At the r2SCAN+rVV10 level, orthorhombic CaTiO₃(010)/hexagonal ZnO(112̄0) shows an interfacial work of separation of 2.29 J m⁻², a smallest cross-interface atomic separation of 1.94 Å and an interface dipole potential of 0.0879 eV.